{"formula": "amorphous SiO2 with 4.1 OH per nm²", "case": "reaction [C4H12NSi]* + RuCpEt(CO)2 → [C4H12NSi]Ru(C5H5)Et(CO)* + CO (RuCpEt(CO)2 = dicarbonyl(cyclopentadienyl)(ethyl)ruthenium) at a full inhibitor layer of bis(dimethylamino)dimethylsilane (bound by SiMe2(NMe2)2 + H* → SiC4H12N* + C2H7N; 2.1 per nm²), 1.45 nm² cell", "xc": "r2SCAN+rVV10", "remark": "not checked against measurements; from a constrained structure, not a true saddle; one patch of a glass that a learned potential made; the slab has a lower form", "transition-state energy (relative to the separated reactants) [eV]": 1.80, "activation barrier (from the adsorbed state) [eV]": 2.58}
{"formula": "bare Cu(111)", "case": "reaction Mo(PhEt)2 → C16H19Mo* + H* (by C-H scission; Mo(PhEt)2 = bis(ethylbenzene)molybdenum), 1.48 nm² cell", "xc": "r2SCAN+rVV10", "remark": "this method missed its lab check on barriers; a structure isn't fully relaxed; the path was followed in a higher electronic state; the saddle may be that of another motion", "transition-state energy (relative to the separated reactants) [eV]": 0.00}
{"formula": "bare W(110) surface", "case": "reaction SiH3(NiPr2) → SiH2(NiPr2)* + H* (SiH3(NiPr2) = (diisopropylamino)silane) at a full inhibitor layer of aniline (bound by aniline → C6H6N* + ½ H2; 2.7 per nm²), 1.48 nm² cell", "xc": "rev-vdW-DF2//r2SCAN+rVV10", "remark": "not checked against measurements; a higher saddle may lie on the way; an unconfirmed saddle", "transition-state energy (relative to the separated reactants) [eV]": -1.21, "activation barrier (from the adsorbed state) [eV]": 0.29}
{"formula": "Ru(0001), with a quarter layer of O in hcp hollows (2×2)", "case": "reaction Ru(EtCp)2 → C14H17Ru* + H* (by C-H scission, with the H going to the surface's O; Ru(EtCp)2 = bis(ethylcyclopentadienyl)ruthenium) at a full inhibitor layer of (dimethylamino)trimethylsilane (bound by SiMe3(NMe2) → SiC3H9* + C2H6N*; 1.1 per nm²), 1.76 nm² cell", "xc": "r2SCAN+rVV10", "remark": "not checked against measurements; from a constrained structure, not a true saddle; the inhibitors move aside, over an unknown barrier", "transition-state energy (relative to the separated reactants) [eV]": 1.19, "activation barrier (from the adsorbed state) [eV]": 2.19, "shift of the transition-state energy by the inhibitor (inhibited less uninhibited surface, each at its best site) [eV]": 2.00}
{"formula": "bare TiN(100)", "case": "reaction Si2Cl6 → Si(SiCl3)Cl2* + Cl* at a full inhibitor layer of butanethiol (bound by BuSH → C4H9S* + ½ H2; 5.6 per nm²), 1.78 nm² cell", "xc": "rev-vdW-DF2//r2SCAN+rVV10", "remark": "not checked against measurements; from a constrained structure, not a true saddle; the reference layer relaxed to a lower form", "transition-state energy (relative to the separated reactants) [eV]": 3.47, "activation barrier (from the adsorbed state) [eV]": 3.81, "shift of the transition-state energy by the inhibitor (inhibited less uninhibited surface, each at its best site) [eV]": 6.07}